{"compound": "Ge (Fd-3m) with Te on 1.85% of the Ge sites (8.1×10²⁰ cm⁻³)", "system": "periodic array of neutral dopants, at the undoped r2SCAN lattice, no spin-orbit coupling, conduction band edge taken at L", "method": "TASK on r2SCAN geometries", "remark": "the same calculation in HSE06 missed its lab check", "BM shift (undoped host, RBA, same electron density n) [eV]": 0.739, "rigid-band electron optical effective mass of the undoped host at equal carrier density [mₑ]": 0.203, "rigid-band unscreened plasma energy of the pristine host at equal electron density [eV]": 3.32}
{"compound": "AlN(0001) with 75% NH₂ and 25% NH₃ on the top-layer Al sites", "system": "F atom (bonded to B; accepting 2 H bonds from N; one of 3 alike) of intact adsorbed BF3, coverage 1.00 × 10¹⁴ cm⁻²", "method": "HSE06 ΔSCF on r2SCAN+rVV10 geometries", "remark": "its lab check passed, but had no case like this; the slab has an unscreened polarization field; the slab's own field lowers the top's lines by roughly 0.55 eV against the substrate's", "F 1s core-electron binding energy (CEBE) from the adsorbate-free substrate's vacuum level on a scale anchored to one measured line [eV]": 689.76}